{"compound": "D022 Al₃Nb", "space_group": "I4/mmm", "method": "rev-vdW-DF2", "remark": "not checked against measurements", "ΔG_f(200 °C), harmonic approximation [eV/atom]": -0.380, "ΔG_f(300 °C), harmonic approximation [eV/atom]": -0.372, "ΔG_f(400 °C), harmonic approximation [eV/atom]": -0.365}
{"compound": "Hf₂P", "space_group": "Pnnm", "method": "r2SCAN+rVV10//rev-vdW-DF2", "remark": "not checked against measurements", "harmonic Gibbs free energy of formation at 200 °C from solid Hf and black phosphorus [eV/atom]": -1.098, "harmonic Gibbs free energy of formation at 300 °C from solid Hf and black phosphorus [eV/atom]": -1.094, "harmonic Gibbs free energy of formation at 400 °C from solid Hf and black phosphorus [eV/atom]": -1.089}
{"compound": "I₇Ta₃", "space_group": "Cmce", "method": "r2SCAN+rVV10//rev-vdW-DF2", "remark": "not checked against measurements", "Gibbs free energy of formation at 200 °C from solid Ta and I2 gas at 1 bar (harmonic approximation) [eV/atom]": -0.528, "Gibbs free energy of formation at 300 °C from solid Ta and I2 gas at 1 bar (harmonic approximation) [eV/atom]": -0.469, "Gibbs free energy of formation at 400 °C from solid Ta and I2 gas at 1 bar (harmonic approximation) [eV/atom]": -0.411}
{"compound": "Nb₂P₅", "space_group": "Pnma", "method": "rev-vdW-DF2", "remark": "not checked against measurements", "harmonic Gibbs free energy of formation at 200 °C from solid Nb and black phosphorus [eV/atom]": -0.597, "harmonic Gibbs free energy of formation at 300 °C from solid Nb and black phosphorus [eV/atom]": -0.591, "harmonic Gibbs free energy of formation at 400 °C from solid Nb and black phosphorus [eV/atom]": -0.586}
{"compound": "NbI5", "space_group": "P-1", "method": "optB88-vdW//rev-vdW-DF2", "remark": "not checked against measurements; has imaginary modes", "Gibbs free energy of formation at 200 °C from solid Nb and I2 gas at 1 bar (harmonic approximation) [eV/atom]": -0.525, "Gibbs free energy of formation at 300 °C from solid Nb and I2 gas at 1 bar (harmonic approximation) [eV/atom]": -0.462, "Gibbs free energy of formation at 400 °C from solid Nb and I2 gas at 1 bar (harmonic approximation) [eV/atom]": -0.401}
{"compound": "BNi", "space_group": "Cmcm", "method": "rev-vdW-DF2", "remark": "not checked against measurements", "ΔG_f(200 °C), harmonic approximation [eV/atom]": -0.257, "ΔG_f(300 °C), harmonic approximation [eV/atom]": -0.260, "ΔG_f(400 °C), harmonic approximation [eV/atom]": -0.262}
{"compound": "beta-NNb₂", "space_group": "P3̄1m", "method": "optB88-vdW//rev-vdW-DF2", "remark": "not checked against measurements", "Gibbs free energy of formation at 200 °C from solid Nb and N₂ gas at 1 bar (harmonic approximation) [eV/atom]": -0.852, "Gibbs free energy of formation at 300 °C from solid Nb and N₂ gas at 1 bar (harmonic approximation) [eV/atom]": -0.816, "Gibbs free energy of formation at 400 °C from solid Nb and N₂ gas at 1 bar (harmonic approximation) [eV/atom]": -0.781}
{"compound": "Cl₄Zr", "space_group": "P2/c", "method": "optB88-vdW//rev-vdW-DF2", "remark": "not checked against measurements; has imaginary modes", "Gibbs free energy of formation at 200 °C from solid Zr and Cl₂ gas at 1 bar (harmonic approximation) [eV/atom]": -1.764, "Gibbs free energy of formation at 300 °C from solid Zr and Cl₂ gas at 1 bar (harmonic approximation) [eV/atom]": -1.704, "Gibbs free energy of formation at 400 °C from solid Zr and Cl₂ gas at 1 bar (harmonic approximation) [eV/atom]": -1.645}
{"compound": "HfI₃", "space_group": "P6₃/mcm", "method": "rev-vdW-DF2", "remark": "not checked against measurements; has imaginary modes", "Gibbs free energy of formation at 200 °C from solid Hf and I2 gas at 1 bar (harmonic approximation) [eV/atom]": -0.864, "Gibbs free energy of formation at 300 °C from solid Hf and I2 gas at 1 bar (harmonic approximation) [eV/atom]": -0.806, "Gibbs free energy of formation at 400 °C from solid Hf and I2 gas at 1 bar (harmonic approximation) [eV/atom]": -0.748}
{"compound": "rutile NiF2", "space_group": "P42/mnm", "method": "r2SCAN+rVV10//rev-vdW-DF2", "remark": "not checked against measurements; open d shells are described poorly without a U", "Gibbs free energy of formation at 200 °C from solid Ni and F₂ gas at 1 bar (harmonic approximation) [eV/atom]": -2.037, "Gibbs free energy of formation at 300 °C from solid Ni and F₂ gas at 1 bar (harmonic approximation) [eV/atom]": -1.983, "Gibbs free energy of formation at 400 °C from solid Ni and F₂ gas at 1 bar (harmonic approximation) [eV/atom]": -1.930}
{"compound": "TaZn₂ Laves phase", "method": "RPBE//rev-vdW-DF2", "remark": "not checked against measurements", "ΔG_f(200 °C), harmonic approximation [eV/atom]": -0.022, "ΔG_f(300 °C), harmonic approximation [eV/atom]": -0.014, "ΔG_f(400 °C), harmonic approximation [eV/atom]": -0.005}
{"compound": "PTi", "space_group": "P6₃/mmc", "method": "RPBE//rev-vdW-DF2", "remark": "not checked against measurements", "harmonic Gibbs free energy of formation at 200 °C from solid Ti and black phosphorus [eV/atom]": -1.155, "harmonic Gibbs free energy of formation at 300 °C from solid Ti and black phosphorus [eV/atom]": -1.148, "harmonic Gibbs free energy of formation at 400 °C from solid Ti and black phosphorus [eV/atom]": -1.142}
{"compound": "AlB2-type B₂Sc", "method": "rev-vdW-DF2", "remark": "not checked against measurements", "ΔG_f(200 °C), harmonic approximation [eV/atom]": -0.879, "ΔG_f(300 °C), harmonic approximation [eV/atom]": -0.875, "ΔG_f(400 °C), harmonic approximation [eV/atom]": -0.872}
{"compound": "Br₃Rh", "space_group": "C2/m", "method": "RPBE//rev-vdW-DF2", "remark": "not checked against measurements; has imaginary modes", "Gibbs free energy of formation at 200 °C from solid Rh and Br₂ gas at 1 bar (harmonic approximation) [eV/atom]": -0.077, "Gibbs free energy of formation at 300 °C from solid Rh and Br₂ gas at 1 bar (harmonic approximation) [eV/atom]": -0.015, "Gibbs free energy of formation at 400 °C from solid Rh and Br₂ gas at 1 bar (harmonic approximation) [eV/atom]": 0.047}
{"compound": "PTa₃", "space_group": "P4₂/nbc", "method": "r2SCAN+rVV10//rev-vdW-DF2", "remark": "not checked against measurements", "harmonic Gibbs free energy of formation at 200 °C from solid Ta and black phosphorus [eV/atom]": -0.659, "harmonic Gibbs free energy of formation at 300 °C from solid Ta and black phosphorus [eV/atom]": -0.654, "harmonic Gibbs free energy of formation at 400 °C from solid Ta and black phosphorus [eV/atom]": -0.650}
{"compound": "ClZr", "space_group": "R3̄m", "method": "RPBE//rev-vdW-DF2", "remark": "not checked against measurements; its phonons are doubtful", "Gibbs free energy of formation at 200 °C from solid Zr and Cl₂ gas at 1 bar (harmonic approximation) [eV/atom]": -0.992, "Gibbs free energy of formation at 300 °C from solid Zr and Cl₂ gas at 1 bar (harmonic approximation) [eV/atom]": -0.947, "Gibbs free energy of formation at 400 °C from solid Zr and Cl₂ gas at 1 bar (harmonic approximation) [eV/atom]": -0.903}
{"compound": "MoF5", "space_group": "C2/m", "method": "optB88-vdW//rev-vdW-DF2", "remark": "not checked against measurements; has imaginary modes; open d shells are described poorly without a U", "Gibbs free energy of formation at 200 °C from solid Mo and F₂ gas at 1 bar (harmonic approximation) [eV/atom]": -2.296, "Gibbs free energy of formation at 300 °C from solid Mo and F₂ gas at 1 bar (harmonic approximation) [eV/atom]": -2.235, "Gibbs free energy of formation at 400 °C from solid Mo and F₂ gas at 1 bar (harmonic approximation) [eV/atom]": -2.175}
{"compound": "cubic CZr", "method": "optB88-vdW//rev-vdW-DF2", "remark": "not checked against measurements", "ΔG_f(200 °C), harmonic approximation [eV/atom]": -0.970, "ΔG_f(300 °C), harmonic approximation [eV/atom]": -0.966, "ΔG_f(400 °C), harmonic approximation [eV/atom]": -0.962}
{"compound": "PTa₂", "space_group": "Pnnm", "method": "r2SCAN+rVV10//rev-vdW-DF2", "remark": "not checked against measurements", "harmonic Gibbs free energy of formation at 200 °C from solid Ta and black phosphorus [eV/atom]": -0.804, "harmonic Gibbs free energy of formation at 300 °C from solid Ta and black phosphorus [eV/atom]": -0.798, "harmonic Gibbs free energy of formation at 400 °C from solid Ta and black phosphorus [eV/atom]": -0.792}
{"compound": "WCl6", "space_group": "R-3", "method": "optB88-vdW//rev-vdW-DF2", "remark": "not checked against measurements; has imaginary modes", "Gibbs free energy of formation at 200 °C from solid W and Cl₂ gas at 1 bar (harmonic approximation) [eV/atom]": -0.792, "Gibbs free energy of formation at 300 °C from solid W and Cl₂ gas at 1 bar (harmonic approximation) [eV/atom]": -0.729, "Gibbs free energy of formation at 400 °C from solid W and Cl₂ gas at 1 bar (harmonic approximation) [eV/atom]": -0.666}
{"compound": "C15 HfZn₂", "method": "optB88-vdW//rev-vdW-DF2", "remark": "not checked against measurements", "ΔG_f(200 °C), harmonic approximation [eV/atom]": -0.179, "ΔG_f(300 °C), harmonic approximation [eV/atom]": -0.174, "ΔG_f(400 °C), harmonic approximation [eV/atom]": -0.170}
{"compound": "NiP", "space_group": "Pbca", "method": "RPBE//rev-vdW-DF2", "remark": "not checked against measurements", "harmonic Gibbs free energy of formation at 200 °C from solid Ni and black phosphorus [eV/atom]": -0.423, "harmonic Gibbs free energy of formation at 300 °C from solid Ni and black phosphorus [eV/atom]": -0.422, "harmonic Gibbs free energy of formation at 400 °C from solid Ni and black phosphorus [eV/atom]": -0.421}
{"compound": "w-AlN", "method": "rev-vdW-DF2", "remark": "not checked against measurements", "Gibbs free energy of formation at 200 °C from solid Al and N₂ gas at 1 bar (harmonic approximation) [eV/atom]": -1.286, "Gibbs free energy of formation at 300 °C from solid Al and N₂ gas at 1 bar (harmonic approximation) [eV/atom]": -1.232, "Gibbs free energy of formation at 400 °C from solid Al and N₂ gas at 1 bar (harmonic approximation) [eV/atom]": -1.178}
{"compound": "NbO", "space_group": "Pm3̄m", "method": "r2SCAN+rVV10//rev-vdW-DF2", "remark": "not checked against measurements; has imaginary modes", "Gibbs free energy of formation at 200 °C from solid Nb and O₂ gas at 1 bar (harmonic approximation) [eV/atom]": -2.031, "Gibbs free energy of formation at 300 °C from solid Nb and O₂ gas at 1 bar (harmonic approximation) [eV/atom]": -1.983, "Gibbs free energy of formation at 400 °C from solid Nb and O₂ gas at 1 bar (harmonic approximation) [eV/atom]": -1.936}
{"compound": "Br₃Zr", "space_group": "P6₃/mcm", "method": "RPBE//rev-vdW-DF2", "remark": "not checked against measurements; has imaginary modes; open d shells are described poorly without a U", "Gibbs free energy of formation at 200 °C from solid Zr and Br₂ gas at 1 bar (harmonic approximation) [eV/atom]": -1.077, "Gibbs free energy of formation at 300 °C from solid Zr and Br₂ gas at 1 bar (harmonic approximation) [eV/atom]": -1.020, "Gibbs free energy of formation at 400 °C from solid Zr and Br₂ gas at 1 bar (harmonic approximation) [eV/atom]": -0.963}
{"compound": "NbZn16", "space_group": "Cmcm", "method": "r2SCAN+rVV10//rev-vdW-DF2", "remark": "not checked against measurements", "ΔG_f(200 °C), harmonic approximation [eV/atom]": -0.045, "ΔG_f(300 °C), harmonic approximation [eV/atom]": -0.043, "ΔG_f(400 °C), harmonic approximation [eV/atom]": -0.041}
{"compound": "Cl₄Nb", "space_group": "C2/m", "method": "r2SCAN+rVV10//rev-vdW-DF2", "remark": "not checked against measurements", "Gibbs free energy of formation at 200 °C from solid Nb and Cl₂ gas at 1 bar (harmonic approximation) [eV/atom]": -1.288, "Gibbs free energy of formation at 300 °C from solid Nb and Cl₂ gas at 1 bar (harmonic approximation) [eV/atom]": -1.224, "Gibbs free energy of formation at 400 °C from solid Nb and Cl₂ gas at 1 bar (harmonic approximation) [eV/atom]": -1.161}
{"compound": "F₄MoO", "space_group": "P2₁/c", "method": "RPBE//rev-vdW-DF2", "remark": "not checked against measurements; has imaginary modes", "harmonic-approximation Gibbs energy of formation, T = 200 °C, references solid Mo, p(O₂) = 1 bar and p(F₂) = 1 bar [eV/atom]": -2.056, "harmonic-approximation Gibbs energy of formation, T = 300 °C, references solid Mo, p(O₂) = 1 bar and p(F₂) = 1 bar [eV/atom]": -1.993, "harmonic-approximation Gibbs energy of formation, T = 400 °C, references solid Mo, p(O₂) = 1 bar and p(F₂) = 1 bar [eV/atom]": -1.931}
{"compound": "BiI3-type Br₃V", "method": "rev-vdW-DF2", "remark": "not checked against measurements; open d shells are described poorly without a U", "Gibbs free energy of formation at 200 °C from solid V and Br₂ gas at 1 bar (harmonic approximation) [eV/atom]": -0.826, "Gibbs free energy of formation at 300 °C from solid V and Br₂ gas at 1 bar (harmonic approximation) [eV/atom]": -0.767, "Gibbs free energy of formation at 400 °C from solid V and Br₂ gas at 1 bar (harmonic approximation) [eV/atom]": -0.709}
{"compound": "CdI2-type I₂V", "space_group": "P3̄m1", "method": "optB88-vdW//rev-vdW-DF2", "remark": "not checked against measurements; open d shells are described poorly without a U", "Gibbs free energy of formation at 200 °C from solid V and I2 gas at 1 bar (harmonic approximation) [eV/atom]": -0.545, "Gibbs free energy of formation at 300 °C from solid V and I2 gas at 1 bar (harmonic approximation) [eV/atom]": -0.490, "Gibbs free energy of formation at 400 °C from solid V and I2 gas at 1 bar (harmonic approximation) [eV/atom]": -0.436}
{"compound": "HfI₄", "space_group": "C2/c", "method": "r2SCAN+rVV10//rev-vdW-DF2", "remark": "not checked against measurements; has imaginary modes", "Gibbs free energy of formation at 200 °C from solid Hf and I2 gas at 1 bar (harmonic approximation) [eV/atom]": -1.032, "Gibbs free energy of formation at 300 °C from solid Hf and I2 gas at 1 bar (harmonic approximation) [eV/atom]": -0.971, "Gibbs free energy of formation at 400 °C from solid Hf and I2 gas at 1 bar (harmonic approximation) [eV/atom]": -0.912}
{"compound": "MnP-type NiSi", "method": "r2SCAN+rVV10//rev-vdW-DF2", "remark": "not checked against measurements", "ΔG_f(200 °C), harmonic approximation [eV/atom]": -0.487, "ΔG_f(300 °C), harmonic approximation [eV/atom]": -0.488, "ΔG_f(400 °C), harmonic approximation [eV/atom]": -0.488}